According to PBE+U, tetragonal CoVBiO6 in P42nm has a cell volume per atom of 11.6 Å3/atom. According to optB86b-vdW, MgZn2O3 in P3m1 has a hole effective mass m_h* harmonically averaged over directions of 0.843 m_0. According to DFT (PBE), KBiHf2O6 in P4/mmm has a formation energy of -2.64 eV atom⁻¹. According to PBE+D3(BJ), a free-standing 2D crystal of InAl2GaSe6 has an average electron effective mass of 0.39 m_0. At the PET-MAD-S 1.6 (machine-learned potential) level, Ruddlesden-Popper Sr2ZrO4 in I4/mmm (at 8 GPa) shows a cell volume per atom of 14.6 Å3/atom. At the rev-vdW-DF2 level, trigonal ordered ZrS0.5Se1.5 in P-3m1 (P-3m1 ordering, 25% unlike pairs) shows a formation energy of -1.46 eV atom⁻¹. According to PET-OMat-S (machine-learned potential), InGa2SbAs2 in P3m1 has a cell volume per atom of 27.9 Å3/atom. At the DFT (PBEsol) level, monoclinic RhPtAl2 in C2/m (lattice fixed to that of RhCuAl2) shows a density of states within about 0.2 eV of the Fermi energy of 0.524 states/eV per atom and a mean magnitude of the group velocity on the Fermi surface of 5.610 10⁵ m/s. According to DFT (r2SCAN), w-AlN (uniaxially strained by +2% along [11-20]) has a hole effective mass m_h* harmonically averaged over directions of 0.677 m_0, an E(ε) − E(0) of 4.308 meV/atom and a uniaxial tensile stress (negative in compression) of 6.677 GPa. At the HSE06@PBE level, tetragonal Cs2BaPbI6 in P4/mmm shows a calculated lowest direct band-gap energy E_dir of 2.573 eV. According to r²SCAN+rVV10, monoclinic Co2NiAl4 in Cm has a density of states within about 0.2 eV of the Fermi energy of 0.367 states/eV per atom, a spin polarization P close to the Fermi level of -23.79 % and a largest atomic spin magnetic moment of 0.915 μ_B. At the DFT (PBE) level, trigonal PbSiGe2 in P3m1 (biaxially strained by -1.6% in the (0001) plane) shows a cell volume per atom of 26.7 Å3/atom. At the PET-OMAD-S (machine-learned potential) level, orthorhombic SrCaTa2O6 in Imm2 (biaxially strained by -2.4% in the (001) plane) shows a cell volume per atom of 12.2 Å3/atom. At the DFT (PBEsol) level, Ta3Nb4VN8 in Cm (+1.2% biaxial strain in the (001) plane) shows a cell volume per atom of 10.6 Å3/atom. According to PBE0, hexagonal TiPBr in P-6m2 (biaxially strained by -1.5% in the (0001) plane) (remark: doubtful: the step to a band edge, which was taken from another method's bands, may not hold here) has a calculated lowest direct band-gap energy E_dir of 1.637 eV. At the GFN1-xTB (tight binding) level, tetragonal Al3PAs2 in I-4m2 (lattice fixed to that of Ga3PAs2) shows a VRH shear modulus G of 26.48 GPa, a Young's modulus (Voigt–Reuss–Hill average) of 65.36 GPa, a C11 of 80.86 GPa, a C12 of 14.42 GPa, a C13 of 27.76 GPa and a C33 of 67.22 GPa.